[r2SCAN+rVV10] iPrOH adsorbed on bare AlN(10-10), coverage 1.08 per nm², intact (remark: at best metastable, as a reacted form is lower in r2SCAN+rVV10): deformation energy of the substrate = 0.13 eV, adsorbate preparation energy = 0.11 eV, interaction energy between the distorted adsorbate and distorted surface = -2.03 eV, non-local van der Waals contribution to the adsorption energy = -0.27 eV
[r2SCAN+rVV10] EtCOOH adsorbed on bare RuO2(110), coverage 0.85 per nm², intact (remark: the slab's magnetism is unchecked; the slab's magnetism is probably much exaggerated; at best metastable, as a reacted form is lower in r2SCAN+rVV10): deformation energy of the substrate = 0.14 eV, adsorbate preparation energy = 0.42 eV, interaction energy between the distorted adsorbate and distorted surface = -2.46 eV, non-local van der Waals contribution to the adsorption energy = -0.34 eV
[r2SCAN+rVV10] HF adsorbed on the clean Ag(111) surface, coverage 0.87 per nm², intact: deformation energy of the substrate = 0.00 eV, adsorbate preparation energy = 0.01 eV, interaction energy between the distorted adsorbate and distorted surface = -0.22 eV, non-local van der Waals contribution to the adsorption energy = -0.08 eV, ΔZPE_ads = 0.01 eV, ω_max of the adsorbate (harmonic) = 3775 1/cm
[r2SCAN+rVV10] SiCl₃ adsorbed on the clean Cu(111) surface, coverage 1.14 per nm², intact: deformation energy of the substrate = 0.03 eV, adsorbate preparation energy = 0.27 eV, interaction energy between the distorted adsorbate and distorted surface = -2.81 eV, non-local van der Waals contribution to the adsorption energy = -0.46 eV, ΔZPE_ads = 0.01 eV, ω_max of the adsorbate (harmonic) = 521 1/cm
[r2SCAN+rVV10] 1,3-diisopropyltriazene adsorbed on hydroxylated α-Al2O3(0001), with 15.3 bridging OH per nm², coverage 0.73 per nm², intact: deformation energy of the substrate = 0.11 eV, adsorbate preparation energy = 0.08 eV, interaction energy between the distorted adsorbate and distorted surface = -1.29 eV, non-local van der Waals contribution to the adsorption energy = -0.52 eV
[r2SCAN+rVV10] HCl on an initially clean TiO₂(101) surface, anatase polymorph, coverage 0.86 per nm², intact: deformation energy of the substrate = 0.13 eV, adsorbate preparation energy = 0.03 eV, interaction energy between the distorted adsorbate and distorted surface = -0.75 eV, non-local van der Waals contribution to the adsorption energy = -0.15 eV, ΔZPE_ads = 0.06 eV, ω_max of the adsorbate (harmonic) = 2360 1/cm
[r2SCAN+rVV10] iPrOH adsorbed on β-Si3N4(0001) with 6.0 F and 6.0 NH per nm², coverage 0.67 per nm², intact: deformation energy of the substrate = 0.07 eV, adsorbate preparation energy = 0.01 eV, interaction energy between the distorted adsorbate and distorted surface = -0.71 eV, non-local van der Waals contribution to the adsorption energy = -0.26 eV
[r2SCAN+rVV10] dicobalt hexacarbonyl tert-butylacetylene adsorbed on TiN(111), with a full layer of NH in the places of the next N, coverage 0.68 per nm², intact (remark: an idealized termination): deformation energy of the substrate = 0.04 eV, adsorbate preparation energy = 0.12 eV, interaction energy between the distorted adsorbate and distorted surface = -1.36 eV, non-local van der Waals contribution to the adsorption energy = -0.78 eV